Relaxed structures from a DFT study of P on B's site at the B core of the 30° Shockley partial in BP (F-43m)

They can include metastable forms and reference structures, such as a clean host or a free molecule. Learned potentials proposed many of the starting structures, and made any amorphous part.

The defect in the perfect supercell (B287P289), relaxed in r2SCAN:
576
Lattice="16.6672 -15.714 0 16.6672 15.714 0 0 0 12.8304" pbc="T T T"
P 16.669 -13.749 0
B 18.52 -13.096 0
P 12.964 -11.129 0
P 18.518 -11.131 0.001
B 14.816 -10.475 0
B 20.369 -10.479 0.001
P 9.26 -8.511 0
P 14.815 -8.511 0
P 20.366 -8.515 0.002
B 11.111 -7.857 0
B 16.666 -7.857 0
B 22.218 -7.861 0.004
P 11.111 -5.893 0
P 16.664 -5.893 0
P 22.196 -5.895 0.01
B 7.409 -5.238 0
B 12.963 -5.239 0
B 18.515 -5.237 0.001
B 24.038 -5.231 0.03
P 7.409 -3.274 0
P 12.963 -3.275 0
P 18.517 -3.274 0
P 24.067 -3.269 0.004
P 29.64 -3.268 0.002
B 3.706 -2.619 0
B 9.26 -2.62 0
B 14.815 -2.621 0
B 20.368 -2.617 0.001
B 25.908 -2.588 0.028
P 3.705 -0.656 0
P 9.26 -0.657 0
P 14.815 -0.657 0
P 20.369 -0.654 0
P 31.487 -0.65 0.001
P 25.92 -0.629 0.008
B 0.003 0.001 0
B 5.556 -0.002 0
B 11.112 -0.003 0
B 16.667 -0.001 0
B 22.22 0.002 0
B 27.78 0.006 0.003
P 5.555 1.961 0
P 11.112 1.961 0
P 16.668 1.963 0
P 22.221 1.966 0
P 27.779 1.97 0.001
B 7.408 2.615 0.001
B 12.965 2.614 0
B 18.519 2.619 0
B 24.072 2.623 0
B 29.633 2.622 0
P 7.405 4.577 0.002
P 12.967 4.576 0.002
P 18.52 4.583 -0.001
P 24.074 4.587 0
B 9.259 5.229 0.002
B 14.817 5.235 0
B 20.371 5.239 -0.001
B 25.926 5.239 0
P 9.258 7.191 0.003
P 14.821 7.198 0
P 20.372 7.203 -0.001
B 11.12 7.812 0.012
B 16.671 7.856 -0.001
B 22.224 7.858 0
P 16.675 9.82 0
P 22.225 9.822 0
B 13.007 10.483 0.011
B 18.524 10.476 0
P 18.522 12.44 0
B 14.822 13.098 0.001
P 11.229 9.737 0.189
B 15.742 -13.095 1.604
P 15.741 -11.131 1.604
P 21.296 -11.132 1.604
B 12.037 -10.475 1.604
B 17.593 -10.476 1.604
P 12.037 -8.511 1.604
P 17.591 -8.512 1.605
P 23.145 -8.515 1.606
B 8.334 -7.856 1.603
B 13.889 -7.857 1.604
B 19.441 -7.857 1.606
P 8.335 -5.892 1.603
P 13.888 -5.893 1.604
P 19.434 -5.893 1.608
P 24.994 -5.893 1.609
B 10.186 -5.239 1.603
B 15.739 -5.239 1.604
B 21.279 -5.236 1.613
B 26.842 -5.231 1.638
P 4.632 -3.274 1.604
P 10.186 -3.275 1.604
P 15.74 -3.275 1.604
P 21.29 -3.271 1.606
P 26.851 -3.268 1.608
B 6.483 -2.62 1.604
B 12.037 -2.621 1.604
B 17.591 -2.619 1.604
B 23.142 -2.615 1.607
B 28.707 -2.615 1.605
P 0.929 -0.654 1.604
P 6.483 -0.656 1.604
P 12.038 -0.657 1.604
P 17.592 -0.655 1.604
P 28.706 -0.65 1.605
P 23.144 -0.649 1.605
B 2.78 0 1.604
B 8.334 -0.003 1.605
B 13.89 -0.003 1.604
B 19.443 0.001 1.604
B 24.992 0.016 1.612
B 30.558 0.001 1.604
P 2.779 1.964 1.604
P 8.334 1.96 1.605
P 13.89 1.96 1.605
P 19.444 1.965 1.604
P 24.997 1.975 1.607
P 30.557 1.966 1.604
B 4.63 2.617 1.604
B 10.186 2.614 1.605
B 15.742 2.617 1.604
B 21.296 2.621 1.604
B 26.852 2.623 1.605
P 10.186 4.576 1.607
P 15.743 4.581 1.604
P 21.297 4.585 1.603
P 26.852 4.586 1.604
B 6.481 5.235 1.605
B 12.043 5.219 1.611
B 17.594 5.238 1.603
B 23.148 5.241 1.603
P 12.047 7.181 1.618
P 17.596 7.202 1.603
P 23.149 7.204 1.603
B 8.331 7.854 1.606
B 13.895 7.853 1.604
B 19.447 7.858 1.603
P 13.912 9.819 1.617
P 19.449 9.822 1.604
B 15.76 10.477 1.609
B 21.3 10.476 1.603
P 15.748 12.442 1.605
B 17.598 13.096 1.604
P 16.668 -13.749 3.208
B 18.52 -13.095 3.208
P 12.963 -11.13 3.208
P 18.519 -11.131 3.208
B 14.815 -10.476 3.208
B 20.371 -10.477 3.208
P 9.259 -8.51 3.207
P 14.814 -8.512 3.208
P 20.369 -8.512 3.208
B 11.111 -7.857 3.208
B 16.665 -7.857 3.208
B 22.22 -7.858 3.209
P 11.111 -5.893 3.208
P 16.662 -5.893 3.209
P 22.216 -5.894 3.209
B 7.41 -5.238 3.207
B 12.962 -5.239 3.208
B 18.511 -5.238 3.21
B 24.069 -5.237 3.21
P 7.409 -3.274 3.208
P 12.963 -3.275 3.208
P 18.515 -3.274 3.209
P 24.072 -3.272 3.207
P 29.634 -3.271 3.209
B 3.707 -2.619 3.208
B 9.261 -2.621 3.208
B 14.814 -2.621 3.208
B 20.367 -2.617 3.209
B 25.923 -2.614 3.209
P 3.706 -0.655 3.208
P 9.261 -0.657 3.208
P 14.815 -0.658 3.208
P 20.368 -0.653 3.208
P 31.485 -0.654 3.207
P 25.925 -0.648 3.208
B 0.002 0 3.208
B 5.557 -0.001 3.208
B 11.112 -0.003 3.208
B 16.666 -0.001 3.208
B 22.22 0.003 3.208
B 27.778 0.003 3.207
P 5.557 1.963 3.208
P 11.113 1.96 3.209
P 16.667 1.963 3.207
P 22.221 1.968 3.208
P 27.778 1.967 3.207
B 7.408 2.616 3.209
B 12.966 2.611 3.21
B 18.519 2.619 3.207
B 24.072 2.626 3.209
B 29.631 2.62 3.207
P 7.407 4.58 3.208
P 12.968 4.572 3.212
P 18.52 4.583 3.207
P 24.073 4.589 3.208
B 9.259 5.234 3.208
B 14.818 5.234 3.208
B 20.371 5.239 3.207
B 25.926 5.24 3.208
P 9.258 7.198 3.21
P 14.821 7.198 3.209
P 20.373 7.203 3.207
B 11.11 7.852 3.21
B 16.671 7.856 3.208
B 22.224 7.859 3.207
P 11.116 9.818 3.222
P 16.678 9.821 3.211
P 22.226 9.822 3.207
B 12.967 10.479 3.209
B 18.527 10.476 3.209
P 18.523 12.44 3.208
B 14.818 13.097 3.207
B 15.742 -13.095 4.811
P 15.741 -11.131 4.811
P 21.297 -11.132 4.812
B 12.037 -10.476 4.811
B 17.593 -10.476 4.811
P 12.037 -8.512 4.811
P 17.592 -8.512 4.812
P 23.147 -8.512 4.812
B 8.334 -7.856 4.811
B 13.888 -7.857 4.811
B 19.443 -7.857 4.811
P 8.335 -5.892 4.811
P 13.887 -5.894 4.811
P 19.44 -5.893 4.811
P 24.996 -5.894 4.811
B 10.186 -5.239 4.811
B 15.736 -5.239 4.812
B 21.292 -5.237 4.811
B 26.847 -5.234 4.811
P 4.633 -3.274 4.811
P 10.186 -3.275 4.811
P 15.739 -3.275 4.812
P 21.293 -3.272 4.811
P 26.852 -3.269 4.81
B 6.484 -2.62 4.811
B 12.037 -2.621 4.812
B 17.59 -2.619 4.811
B 23.144 -2.616 4.811
B 28.704 -2.616 4.811
P 0.928 -0.654 4.811
P 6.484 -0.656 4.812
P 12.038 -0.658 4.812
P 17.591 -0.655 4.811
P 23.146 -0.652 4.811
P 28.704 -0.652 4.811
B 2.78 0 4.811
B 8.335 -0.002 4.812
B 13.89 -0.005 4.812
B 19.442 0.002 4.811
B 24.997 0.005 4.81
B 30.557 0.001 4.811
P 2.779 1.964 4.811
P 8.334 1.962 4.812
P 13.892 1.957 4.812
P 19.444 1.965 4.811
P 24.998 1.969 4.811
P 30.557 1.965 4.811
B 4.631 2.618 4.812
B 10.186 2.615 4.812
B 15.742 2.616 4.811
B 21.295 2.622 4.811
B 26.851 2.622 4.811
P 10.186 4.58 4.812
P 15.744 4.58 4.811
P 21.296 4.586 4.811
P 26.852 4.585 4.811
B 6.481 5.237 4.812
B 12.039 5.232 4.811
B 17.595 5.237 4.811
B 23.147 5.243 4.811
P 12.039 7.196 4.811
P 17.597 7.201 4.811
P 23.149 7.205 4.811
B 8.331 7.856 4.812
B 13.891 7.856 4.811
B 19.448 7.858 4.811
P 13.895 9.822 4.811
P 19.453 9.821 4.811
B 15.747 10.477 4.811
B 21.302 10.476 4.811
P 15.745 12.441 4.811
B 17.597 13.096 4.811
P 16.668 -13.749 6.415
B 18.52 -13.095 6.415
P 12.963 -11.13 6.415
P 18.519 -11.131 6.415
B 14.815 -10.476 6.415
B 20.371 -10.477 6.415
P 9.259 -8.51 6.415
P 14.814 -8.512 6.415
P 20.369 -8.512 6.415
B 11.111 -7.857 6.415
B 16.665 -7.858 6.415
B 22.22 -7.857 6.415
P 11.111 -5.893 6.415
P 16.662 -5.894 6.414
P 22.216 -5.893 6.413
B 7.41 -5.238 6.415
B 12.962 -5.239 6.416
B 18.512 -5.238 6.413
B 24.069 -5.237 6.413
P 7.409 -3.274 6.415
P 12.963 -3.275 6.416
P 18.515 -3.274 6.414
P 24.072 -3.272 6.415
P 29.634 -3.271 6.412
B 3.707 -2.619 6.414
B 9.261 -2.621 6.415
B 14.814 -2.621 6.416
B 20.367 -2.617 6.413
B 25.923 -2.613 6.412
P 3.706 -0.655 6.415
P 9.261 -0.657 6.415
P 14.815 -0.658 6.416
P 20.368 -0.653 6.414
P 31.485 -0.653 6.414
P 25.925 -0.648 6.412
B 0.002 0.001 6.414
B 5.557 -0.001 6.415
B 11.112 -0.003 6.415
B 16.666 -0.001 6.415
B 22.22 0.003 6.413
B 27.778 0.003 6.413
P 5.556 1.963 6.415
P 11.113 1.96 6.415
P 16.668 1.962 6.415
P 22.221 1.968 6.413
P 27.778 1.967 6.414
B 7.408 2.617 6.415
B 12.966 2.611 6.413
B 18.519 2.619 6.415
B 24.072 2.627 6.412
B 29.631 2.62 6.414
P 7.408 4.58 6.415
P 12.968 4.573 6.412
P 18.52 4.583 6.415
P 24.073 4.589 6.413
B 9.259 5.234 6.415
B 14.817 5.234 6.414
B 20.371 5.239 6.415
B 25.926 5.24 6.414
P 9.258 7.198 6.413
P 14.821 7.198 6.413
P 20.373 7.203 6.415
B 11.11 7.852 6.413
B 16.672 7.856 6.414
B 22.224 7.859 6.415
P 11.116 9.818 6.4
P 16.679 9.821 6.41
P 22.226 9.822 6.415
B 12.967 10.479 6.412
B 18.527 10.476 6.412
P 18.523 12.44 6.414
B 14.818 13.097 6.414
B 15.742 -13.094 8.018
P 15.741 -11.131 8.019
P 21.296 -11.132 8.019
B 12.037 -10.475 8.018
B 17.593 -10.476 8.019
P 12.037 -8.511 8.019
P 17.591 -8.512 8.018
P 23.145 -8.515 8.017
B 8.334 -7.856 8.019
B 13.889 -7.857 8.019
B 19.441 -7.857 8.018
P 8.335 -5.893 8.019
P 13.888 -5.893 8.019
P 19.434 -5.893 8.015
P 24.994 -5.893 8.013
B 10.186 -5.239 8.019
B 15.739 -5.239 8.019
B 21.279 -5.236 8.009
B 26.842 -5.23 7.984
P 4.632 -3.274 8.019
P 10.186 -3.275 8.019
P 15.74 -3.275 8.019
P 21.29 -3.271 8.017
P 26.851 -3.267 8.012
B 6.483 -2.62 8.019
B 12.037 -2.621 8.019
B 17.591 -2.619 8.019
B 23.142 -2.614 8.015
B 28.707 -2.615 8.016
P 0.929 -0.654 8.018
P 6.483 -0.656 8.019
P 12.038 -0.657 8.019
P 17.592 -0.655 8.019
P 23.144 -0.649 8.016
P 28.706 -0.65 8.016
B 2.78 0 8.018
B 8.334 -0.003 8.019
B 13.89 -0.003 8.019
B 19.443 0.001 8.018
B 24.992 0.016 8.008
B 30.559 0.002 8.017
P 2.779 1.964 8.019
P 8.334 1.96 8.019
P 13.89 1.96 8.019
P 19.444 1.965 8.018
P 24.997 1.975 8.014
P 30.557 1.966 8.018
B 4.63 2.617 8.019
B 10.186 2.614 8.019
B 15.742 2.617 8.019
B 21.296 2.621 8.018
B 26.851 2.623 8.017
P 10.186 4.577 8.017
P 15.743 4.581 8.019
P 21.297 4.585 8.018
P 26.852 4.586 8.018
B 6.481 5.235 8.019
B 12.042 5.22 8.013
B 17.594 5.237 8.019
B 23.148 5.241 8.018
P 12.047 7.182 8.005
P 17.596 7.202 8.018
P 23.149 7.204 8.019
B 8.331 7.854 8.017
B 13.895 7.853 8.018
B 19.447 7.857 8.018
P 13.912 9.819 8.004
P 19.449 9.821 8.018
B 15.761 10.477 8.012
B 21.3 10.476 8.018
P 15.748 12.442 8.015
B 17.598 13.096 8.018
P 11.229 9.741 9.432
P 16.669 -13.748 9.622
B 18.52 -13.095 9.623
P 12.964 -11.128 9.622
P 18.518 -11.132 9.623
B 14.816 -10.475 9.623
B 20.37 -10.479 9.623
P 9.26 -8.511 9.623
P 14.815 -8.511 9.623
P 20.366 -8.514 9.621
B 11.111 -7.857 9.623
B 16.666 -7.857 9.623
B 22.218 -7.861 9.62
P 11.111 -5.893 9.623
P 16.664 -5.893 9.623
P 22.196 -5.895 9.613
B 7.409 -5.238 9.623
B 12.963 -5.239 9.623
B 18.515 -5.238 9.622
B 24.038 -5.231 9.593
P 7.408 -3.274 9.623
P 12.963 -3.275 9.623
P 18.517 -3.274 9.623
P 24.067 -3.268 9.617
P 29.64 -3.268 9.619
B 3.706 -2.619 9.622
B 9.26 -2.62 9.623
B 14.815 -2.621 9.623
B 20.368 -2.617 9.622
B 25.907 -2.587 9.592
P 3.705 -0.656 9.623
P 9.26 -0.657 9.623
P 14.816 -0.657 9.623
P 20.369 -0.653 9.621
P 31.487 -0.65 9.62
P 25.92 -0.628 9.612
B 0.003 0.001 9.622
B 5.556 -0.002 9.623
B 11.112 -0.003 9.623
B 16.667 -0.001 9.623
B 22.22 0.002 9.621
B 27.781 0.007 9.618
P 5.555 1.962 9.623
P 11.112 1.961 9.623
P 16.668 1.963 9.623
P 22.221 1.967 9.622
P 27.78 1.97 9.62
B 7.408 2.615 9.623
B 12.965 2.614 9.623
B 18.519 2.619 9.622
B 24.072 2.623 9.621
B 29.632 2.622 9.622
P 7.405 4.577 9.622
P 12.967 4.576 9.622
P 18.52 4.583 9.622
P 24.074 4.587 9.622
B 9.259 5.23 9.622
B 14.817 5.235 9.623
B 20.371 5.239 9.622
B 25.926 5.239 9.622
P 9.258 7.191 9.62
P 14.821 7.198 9.622
P 20.372 7.203 9.622
B 11.119 7.814 9.612
B 16.671 7.856 9.622
B 22.224 7.858 9.622
P 16.675 9.82 9.621
P 22.225 9.822 9.622
B 13.008 10.483 9.611
B 18.524 10.476 9.622
P 18.522 12.44 9.622
B 14.823 13.098 9.62
B 15.745 -13.09 11.226
P 15.743 -11.128 11.226
P 21.291 -11.14 11.227
B 12.038 -10.475 11.226
B 17.594 -10.475 11.227
P 12.037 -8.511 11.226
P 17.593 -8.511 11.227
P 23.13 -8.532 11.227
B 8.334 -7.856 11.226
B 13.889 -7.857 11.227
B 19.444 -7.857 11.227
P 24.76 -5.978 11.227
P 8.334 -5.893 11.226
P 13.888 -5.893 11.227
P 19.438 -5.892 11.227
B 10.186 -5.239 11.227
B 15.739 -5.239 11.227
B 21.288 -5.234 11.227
P 26.846 -5.234 11.226
P 4.631 -3.274 11.226
P 10.186 -3.275 11.227
P 15.74 -3.275 11.227
P 21.291 -3.271 11.226
P 26.853 -3.02 11.225
B 6.483 -2.62 11.227
B 12.037 -2.621 11.227
B 17.591 -2.619 11.227
B 23.143 -2.615 11.226
B 28.74 -2.588 11.225
P 0.928 -0.655 11.226
P 6.482 -0.656 11.227
P 12.038 -0.657 11.227
P 17.592 -0.655 11.226
P 23.144 -0.65 11.226
P 28.717 -0.629 11.225
B 2.778 -0.002 11.226
B 8.334 -0.002 11.227
B 13.89 -0.003 11.227
B 19.444 0.001 11.226
B 24.995 0.007 11.226
B 30.571 0.014 11.226
P 2.776 1.961 11.227
P 8.334 1.961 11.227
P 13.89 1.96 11.227
P 19.444 1.965 11.226
P 24.998 1.971 11.226
P 30.563 1.973 11.226
B 4.627 2.613 11.227
B 10.186 2.614 11.227
B 15.742 2.617 11.227
B 21.296 2.62 11.226
B 26.852 2.621 11.226
P 10.186 4.579 11.227
P 15.742 4.581 11.226
P 21.297 4.585 11.226
P 26.852 4.585 11.226
B 6.473 5.22 11.227
B 12.04 5.229 11.227
B 17.594 5.237 11.226
B 23.148 5.24 11.226
P 12.042 7.191 11.227
P 17.596 7.202 11.226
P 23.149 7.204 11.226
B 8.316 7.813 11.227
B 13.894 7.853 11.226
B 19.447 7.857 11.226
P 13.902 9.821 11.226
P 19.449 9.821 11.226
B 15.75 10.476 11.226
B 21.3 10.476 11.226
P 15.745 12.44 11.226
B 17.597 13.095 11.226
